rhombohedral WMoBa6O12 (space group R-3, no. 148) by WC (remark: doubtful: it includes the strain energy of another functional's geometry) → mixing enthalpy with respect to R-3 Ba3MoO6 and R-3 Ba3WO6 1.091 meV atom⁻¹